Computed values

[PBEsol on HSE06 geometries] anatase TiO2 (space group I41/amd), Fe on Ti's site, charge +2, spin 2, about Cs symmetry, nucleus: Ti with 6 O at 1.89 to 2.03 Å, 3.02 Å from the atom with the most spin (remark: hardly checked against measurements for such a metal; a lower, rearranged state exists): A_iso(⁴⁷Ti) = -1.20 MHz, ⁴⁷Ti anisotropic hyperfine coupling b (A∥ = a + 2b) = -0.24 MHz